compound  system  method  remark  vertical emission energy if radiative (hole capture at charge +1) [eV]  vertical photoionization energy (hole release from charge +2) [eV]
baddeleyite-type hafnium(IV) oxide  Mo interstitial, total magnetic moment 2 μB for q = +2 and 1 μB for q = +1, metastable configuration at q = +1  DD-r2SCAN  the host also self-traps holes; such values missed their lab check  3.20  5.04